r2SCAN+U+rVV10 predicts that Cu2(PO4)F (C2/c) has a magnetization M of 0.0 μ_B/atom.
r2SCAN+U gives MgMn(CO$_{3}$)$_{2}$ (#148) a magnetization M of 0.0 μ_B/atom.
DFT-r2SCAN predicts that ordered Hg$_{0.25}$Zn$_{0.75}$Te (#121) has a magnetization M of 0.0 μ_B/atom.
DFT-r2SCAN predicts that Zn$_{3}$Al$_{2}$S$_{6}$ (#146) has a magnetization M of 0.0 μ_B/atom.
r2SCAN+rVV10 gives CsHgI$_{3}$ (#51) a magnetization M of 0.0 μ_B/atom.
DFT-r2SCAN predicts that CaZr$_{3}$O (#63) has a magnetization M of 0.0 μ_B/atom.
DFT-r2SCAN predicts that CsMnH$_{3}$ (#166) (remark: the magnetic order is undecided) has a magnetization M of 0.0 μ_B/atom.
r2SCAN+rVV10 predicts that Sc$_{3}$Ni$_{4}$Si$_{4}$ (#71) has a magnetization M of 0.0 μ_B/atom.